| formula | space group | method | remark | formation energy from the elements [eV atom⁻¹] | observed |
|---|---|---|---|---|---|
| Fe6Co3Ni | Amm2 | LDA | doubtful: it includes the strain energy of another functional's geometry | 0.08 | - |
| Bi2HgInP2 | Pm | r²SCAN | - | 0.12 | - |
| RbAlBrCl5 | P1 | r²SCAN | - | -1.56 | - |
| Br2Cl4Cs2Sn | C2/m | PBEsol | - | -1.51 | - |
| AlBa2O6W | Fm-3m | PBEsol | - | -2.78 | - |
| GeSSc2 | P63/mmc | MACE-MPA-0 (machine-learned potential) | - | -1.29 | - |
| BaCaCuGe | R3m | PBEsol | - | -0.37 | - |
| WTe2 | P-6m2 | r2SCAN+rVV10 | - | -0.07 | WTe2 (Pmn21): formation enthalpy = -38 kJ/mol, or -0.131 eV/atom (single crystal, 298.15 K, fluorine combustion calorimetry) |